ZnO with 25% cation-site Be doping in the layered-hexagonal (h-BN-type) phase, layers held planar, epitaxially strained to the (0001) plane of the wurtzite phase at +1% biaxial strain, single Zn$_{36}$Be$_{12}$O$_{48}$ SQS by r2SCAN+rVV10 → volume per cation site 20.57 Å³, c/a ratio 1.565, mean in-plane stress (positive if tensile) -8.3 GPa
polar orthorhombic (Pca21) Hf0.75Zr0.25O2 with Ti on 3.12% of the cation sites, stress-free, one quasi-random Hf23Zr8TiO64 cell, uniform polarization reversal with the polar and spacer layers swapping roles by r2SCAN+rVV10 (remark: another path to the same state is lower) → volume per cation site (at the transition state) 35.29 Å³, calculated band gap (at the transition state) 3.89 eV
tetragonal (P42/nmc) Hf0.5Zr0.5O2 with La on 3.12% of the cation sites and H on 1.56% of the anion sites, stress-free, one quasi-random Zr16Hf15LaO63H cell by r2SCAN+rVV10 → volume per cation site 33.67 Å³
tetragonal P42/nmc ZrO$_2$ with Eu substituting 12.5% of the cation sites and charge-compensating vacancies on 3.12% of the O sites, σ = 0, single SQS configuration, Zr$_{28}$Eu$_4$O$_{62}$ by r2SCAN+rVV10 → volume per cation site 34.22 Å³
wurtzite GaN co-doped with Ca (8.33% of cation sites) and Si (8.33% of cation sites), (0001) layer, +2% biaxial strain, one quasi-random Ga$_{40}$Ca$_4$Si$_4$N$_{48}$ structure, lowest polarization-inversion path found with no constraint on the path, 48 formula units by r2SCAN+rVV10 → volume per cation site (at the transition state) 24.02 Å³, c/a ratio (at the transition state) 1.594, calculated band gap (at the transition state) 1.88 eV
polar orthorhombic (Pca21) HfO2 with La on 6.25% of the cation sites and compensating vacancies on 1.56% of the O sites, clamped to the polar phase's (111) plane at +1% biaxial strain, in its own lowest orientation, one quasi-random Hf30La2O63 cell by r2SCAN+rVV10 → volume per cation site 34.18 Å³, mean in-plane stress (positive if tensile) 3.6 GPa
beryllium-doped wurtzite Zn$_{0.67}$Mg$_{0.33}$O (4.17% of cation sites), σ = 0, single SQS configuration, Zn$_{30}$Mg$_{16}$Be$_2$O$_{48}$ by r2SCAN+rVV10 → volume per cation site 22.93 Å³, c/a ratio 1.593, mean internal parameter u 0.3831
cation-deficient wurtzite Zn$_{0.67}$Mg$_{0.33}$O with 4.17% of cation sites vacant to compensate La on 8.33% of cation sites, no applied stress, one quasirandom Zn$_{26}$Mg$_{16}$La$_4$O$_{48}$ supercell, lowest-energy route found for polarity inversion of 48 f.u., path unconstrained by r2SCAN+rVV10 → volume per cation site (at the transition state) 24.59 Å³, c/a ratio (at the transition state) 1.552, calculated band gap (at the transition state) 2.20 eV